Computed values

| crystal | symmetry | system | theory | min. Si-C distance at max. stress (neighbors defined at zero strain) [angstrom] | longest Si-C distance at maximum stress among pairs that are neighbours in the undeformed lattice [angstrom] |
|---|---|---|---|---|---|
| silicon carbide | #186 | wurtzite structure, in shear on (0001) along [2-1-10], other stresses relaxed | r2SCAN | 1.82 | 1.99 |